crystal  system  method  remark  energy of the transition state relative to the gas-phase reactant [eV]
bond scission in HCOOH* to give HCO* and OH* on Mo(110) with a pre-existing N(CH3)2 adlayer of density 2.7 nm⁻²  simulation cell of 1.12 nm² in the surface plane  r²SCAN+rVV10//rev-vdW-DF2  the same calculation in rev-vdW-DF2 missed its lab check on clean surfaces' barriers; any barrier to entering the layer is left out  -1.64